Calculations on the 193Ir Mössbauer spectrum of CaLa2YIr (space group P4/mmm) with r²SCAN yield a quadrupole splitting (Ir) of -4.00 mm/s, a field gradient Vzz (Ir) of -26.0 ×10²¹ V/m² and a field gradient's asymmetry (Ir) of 0.00. With r2SCAN+rVV10, we obtain for the 197Au Mössbauer spectrum of CaLaAuTe3 (space group Cmcm) a quadrupole splitting (Au) of 0.90 mm/s, a field gradient Vzz (Au) of 7.41 ×10²¹ V/m² and a field gradient's asymmetry (Au) of 0.98.